Simulation summary

At the r2SCAN+SOC level, NbCaNaO<sub>4</sub> (Cmcm) shows a hole-band spin splitting of 0.00 meV, a coefficient α of the SOC-induced valence-band spin splitting of 0.00 eV Å, a spin splitting Δ<sub>CB</sub> of 0.00 meV and a CB spin-splitting coefficient α of 0.00 eV Å.